Compound, Space group, Case, Method, Remark, Result
L12 Pt3Ag, Pm-3m, -, RPBE, not checked against measurements, combined area of the spin-up and spin-down Fermi surfaces 43.1 Å⁻²; average carrier speed at the Fermi level 5.54 ×10⁵ m/s; N(E_F) 0.986 states/(eV atom)
adsorbed layer of F atoms on Mo(321), -, in-plane cell area 1.11 nm², r²SCAN+rVV10//rev-vdW-DF2, "the surface itself rearranges; may be too high, as it was run without spin; may be far too high, as forms that rebuild the surface were set aside", "E_f per adsorbate at 23.4 nm⁻² (average, referenced to F2(g)) -3.69 eV"